Task: estimate the DFT-r2SCAN result for SrPd₆Al₄ (space group P6̄m2).
Answer: unscreened plasma energy of the conduction electrons 3.95 eV, minimum Drude plasma frequency over polarization directions 3.87 eV, lowest plasmon excitation energy 15.54 eV, localized surface plasmon resonance quality factor −ε1/ε2 at 633 nm 0.47, solar absorptance of an opaque sample 38 % and VLT (10 nm film) 32 %

Task: estimate the DFT-r2SCAN result for V₈Rh (space group I4/mmm).
Answer: unscreened plasma energy of the conduction electrons 5.19 eV, minimum Drude plasma frequency over polarization directions 4.45 eV, lowest plasmon excitation energy 10.53 eV, localized surface plasmon resonance quality factor −ε1/ε2 at 633 nm 0.18, solar absorptance of an opaque sample 35 % and VLT (10 nm film) 18 %

Q: What does DFT-r2SCAN give for Co₂NbIn (space group P4/mmm)?
A: The unscreened plasma energy of the conduction electrons is 2.51 eV, the minimum Drude plasma frequency over polarization directions is 1.55 eV, the lowest plasmon excitation energy is 14.92 eV, the solar absorptance of an opaque sample is 48 %, the VLT (10 nm film) is 18 % and the spectral width of the hyperbolic regime is 0.00 eV.

Q: What does DFT-r2SCAN give for Ta5Ni4As4 (space group I4/m)?
A: The unscreened plasma energy of the conduction electrons is 2.41 eV, the minimum Drude plasma frequency over polarization directions is 2.34 eV, the lowest plasmon excitation energy is 21.94 eV, the solar absorptance of an opaque sample is 45 %, the VLT (10 nm film) is 22 % and the spectral width of the hyperbolic regime is 0.00 eV.

Q: What does DFT-r2SCAN give for W₄Ni₂C (space group Fd3̄m)?
A: The unscreened plasma energy of the conduction electrons is 3.66 eV, the solar absorptance of an opaque sample is 42 %, the VLT (10 nm film) is 17 % and the interband ε2 averaged over 800–2500 nm is 40.

Q: What does DFT-r2SCAN give for CoRhIr (space group P3m1)?
A: The unscreened plasma energy of the conduction electrons is 6.45 eV, the minimum Drude plasma frequency over polarization directions is 3.77 eV, the localized surface plasmon resonance quality factor −ε1/ε2 at 633 nm is 0.95, the solar absorptance of an opaque sample is 21 %, the VLT (10 nm film) is 13 % and the spectral width of the hyperbolic regime is 0.00 eV.

Task: estimate the DFT-r2SCAN result for Co₂RuInC (space group P4/mmm).
Answer: unscreened plasma energy of the conduction electrons 2.52 eV, minimum Drude plasma frequency over polarization directions 2.18 eV, lowest plasmon excitation energy 15.60 eV, solar absorptance of an opaque sample 48 %, VLT (10 nm film) 27 % and spectral width of the hyperbolic regime 0.00 eV

Task: estimate the DFT-r2SCAN result for LaAu2 (space group P6/mmm).
Answer: unscreened plasma energy of the conduction electrons 4.97 eV, minimum Drude plasma frequency over polarization directions 4.25 eV, lowest plasmon excitation energy 2.97 eV, above-plasmon transparency window width 0.00 eV, localized surface plasmon resonance quality factor −ε1/ε2 at 633 nm 1.1 and solar absorptance of an opaque sample 38 %